When Ho5Tl3 (space group P63/mcm) is calculated with DFT (r2SCAN), the mean Bader basin volume (Ho) is 21.8 Å³ and the mean Bader basin volume (Tl) is 39.3 Å³.

When AgZn6Al2 (space group C2/m) is calculated with DFT (r2SCAN), the mean Bader basin volume (Ag) is 21.4 Å³, the mean Bader basin volume (Zn) is 16.5 Å³ and the mean Bader basin volume (Al) is 12.2 Å³.

When rhombohedral Y3HfCo8 (space group #160) is calculated with DFT (r2SCAN), the mean Bader basin volume (Y) is 14.2 Å³, the mean Bader basin volume (Hf) is 14.8 Å³ and the mean Bader basin volume (Co) is 15.3 Å³.

When orthorhombic V2FeCoP2 (space group #26) is calculated with DFT (r2SCAN), the mean Bader basin volume (V) is 9.3 Å³, the mean Bader basin volume (Fe) is 10.2 Å³, the mean Bader basin volume (Co) is 10.4 Å³ and the mean Bader basin volume (P) is 14.3 Å³.

When Hf2Rh2Cu2InAl (space group P-4m2) is calculated with DFT (r2SCAN), the mean Bader basin volume (Hf) is 13.2 Å³, the mean Bader basin volume (Rh) is 22.0 Å³, the mean Bader basin volume (Cu) is 15.0 Å³, the mean Bader basin volume (In) is 17.4 Å³ and the mean Bader basin volume (Al) is 8.6 Å³.

We ran r2SCAN+rVV10 on La4IrPTe2 (space group P2/m) and found that its mean Bader basin volume (La) is 23.1 Å³, its mean Bader basin volume (Ir) is 34.7 Å³, its mean Bader basin volume (P) is 32.9 Å³ and its mean Bader basin volume (Te) is 42.2 Å³.

We ran DFT (r2SCAN) on tetragonal Cs2HgPdF6 (space group #139) and found that its mean Bader basin volume (Cs) is 34.3 Å³, its mean Bader basin volume (Hg) is 18.6 Å³, its mean Bader basin volume (Pd) is 16.4 Å³ and its mean Bader basin volume (F) is 15.0 Å³.

When C11H11NO6 (space group P-1) is calculated with r2SCAN+rVV10, the mean Bader basin volume (C) is 8.2 Å³, the mean Bader basin volume (H) is 4.5 Å³, the mean Bader basin volume (O) is 17.1 Å³ and the mean Bader basin volume (N) is 13.3 Å³.

When Sr2MgPt4Zn3 (space group P-4m2) is calculated with DFT (r2SCAN), the mean Bader basin volume (Sr) is 18.0 Å³, the mean Bader basin volume (Mg) is 6.3 Å³, the mean Bader basin volume (Pt) is 27.8 Å³ and the mean Bader basin volume (Zn) is 14.7 Å³.

When PtAg (space group Pmmn) is calculated with DFT (r2SCAN), the mean Bader basin volume (Pt) is 17.5 Å³ and the mean Bader basin volume (Ag) is 14.9 Å³.

When trigonal SrYPt2Ga2 (space group #164) is calculated with DFT (r2SCAN), the mean Bader basin volume (Sr) is 19.6 Å³, the mean Bader basin volume (Y) is 14.3 Å³, the mean Bader basin volume (Pt) is 30.0 Å³ and the mean Bader basin volume (Ga) is 19.0 Å³.

We ran DFT (r2SCAN) on orthorhombic strontium tantalum oxynitride (space group #20) and found that its mean Bader basin volume (Sr) is 15.9 Å³, its mean Bader basin volume (Ta) is 9.3 Å³, its mean Bader basin volume (O) is 12.9 Å³ and its mean Bader basin volume (N) is 14.3 Å³.

We ran r2SCAN+rVV10 on tetragonal CsRbI2 (space group #123) and found that its mean Bader basin volume (Cs) is 38.6 Å³, its mean Bader basin volume (Rb) is 30.0 Å³ and its mean Bader basin volume (I) is 54.0 Å³.

When tetragonal La2Rh5P2 (space group #123) is calculated with DFT (r2SCAN), the mean Bader basin volume (La) is 18.9 Å³, the mean Bader basin volume (Rh) is 17.8 Å³ and the mean Bader basin volume (P) is 15.5 Å³.

We ran DFT (r2SCAN) on Ga (space group P-1) and found that its mean Bader basin volume (Ga) is 18.2 Å³.

When tetragonal Zr3Ag5 (space group #123) is calculated with DFT (r2SCAN), the mean Bader basin volume (Zr) is 20.5 Å³ and the mean Bader basin volume (Ag) is 18.8 Å³.

When tetragonal SrSn2Bi (space group #123) is calculated with r2SCAN+rVV10, the mean Bader basin volume (Sr) is 19.1 Å³, the mean Bader basin volume (Sn) is 31.6 Å³ and the mean Bader basin volume (Bi) is 35.1 Å³.

When Ba6Ag5 (space group Immm) is calculated with DFT (r2SCAN), the mean Bader basin volume (Ba) is 33.3 Å³ and the mean Bader basin volume (Ag) is 41.4 Å³.

When monoclinic NaLu(SeO4)2 (space group #12) is calculated with DFT (r2SCAN), the mean Bader basin volume (Na) is 9.0 Å³, the mean Bader basin volume (Lu) is 12.0 Å³, the mean Bader basin volume (Se) is 8.4 Å³ and the mean Bader basin volume (O) is 17.3 Å³.

When monoclinic BaSr3Ir (space group #4) is calculated with r2SCAN+rVV10, the mean Bader basin volume (Ba) is 46.6 Å³, the mean Bader basin volume (Sr) is 40.4 Å³ and the mean Bader basin volume (Ir) is 59.6 Å³.

When orthorhombic La3NiCu3 (space group #44) is calculated with DFT (r2SCAN), the mean Bader basin volume (La) is 25.2 Å³, the mean Bader basin volume (Ni) is 18.6 Å³ and the mean Bader basin volume (Cu) is 22.1 Å³.

We ran DFT (r2SCAN) on orthorhombic CaAg3Ge2 (space group #71) and found that its mean Bader basin volume (Ca) is 13.4 Å³, its mean Bader basin volume (Ag) is 21.2 Å³ and its mean Bader basin volume (Ge) is 21.2 Å³.

When Sn2SeS3 (space group Pm) is calculated with r2SCAN+rVV10, the mean Bader basin volume (Sn) is 15.0 Å³, the mean Bader basin volume (Se) is 30.1 Å³ and the mean Bader basin volume (S) is 27.8 Å³.

When monoclinic CoNi2Sn4 (space group #12) is calculated with DFT (r2SCAN), the mean Bader basin volume (Co) is 14.1 Å³, the mean Bader basin volume (Ni) is 13.5 Å³ and the mean Bader basin volume (Sn) is 20.6 Å³.

We ran DFT (r2SCAN) on triclinic lanthanum aluminum oxide (space group #2) and found that its mean Bader basin volume (La) is 18.7 Å³, its mean Bader basin volume (Al) is 3.5 Å³ and its mean Bader basin volume (O) is 15.8 Å³.

We ran DFT (r2SCAN) on rhombohedral Sc3Ru4Sn (space group #166) and found that its mean Bader basin volume (Sc) is 9.9 Å³, its mean Bader basin volume (Ru) is 21.0 Å³ and its mean Bader basin volume (Sn) is 16.7 Å³.

We ran DFT (r2SCAN) on Hf2TiNbN (space group P4/mmm) and found that its mean Bader basin volume (Hf) is 16.5 Å³, its mean Bader basin volume (Ti) is 12.4 Å³, its mean Bader basin volume (Nb) is 25.6 Å³ and its mean Bader basin volume (N) is 11.5 Å³.

When rhombohedral Na3Tl3PuI8 (space group #166) is calculated with r2SCAN+U, the mean Bader basin volume (Na) is 10.7 Å³, the mean Bader basin volume (Tl) is 34.6 Å³, the mean Bader basin volume (Pu) is 26.5 Å³ and the mean Bader basin volume (I) is 54.7 Å³.

We ran DFT (r2SCAN) on Sr5(AsO4)3(O2) (space group P63/m) and found that its mean Bader basin volume (Sr) is 16.8 Å³, its mean Bader basin volume (As) is 7.8 Å³ and its mean Bader basin volume (O) is 15.5 Å³.

When monoclinic Ba2Sr2PdAu2 (space group #12) is calculated with DFT (r2SCAN), the mean Bader basin volume (Ba) is 32.1 Å³, the mean Bader basin volume (Sr) is 28.5 Å³, the mean Bader basin volume (Pd) is 43.1 Å³ and the mean Bader basin volume (Au) is 45.5 Å³.

We ran DFT (r2SCAN) on orthorhombic SrIrGa4 (space group #63) and found that its mean Bader basin volume (Sr) is 17.7 Å³, its mean Bader basin volume (Ir) is 23.7 Å³ and its mean Bader basin volume (Ga) is 18.9 Å³.

We ran DFT (r2SCAN) on cubic MnInCr4S8 (space group #216) and found that its mean Bader basin volume (Mn) is 14.3 Å³, its mean Bader basin volume (In) is 19.1 Å³, its mean Bader basin volume (Cr) is 9.9 Å³ and its mean Bader basin volume (S) is 24.1 Å³.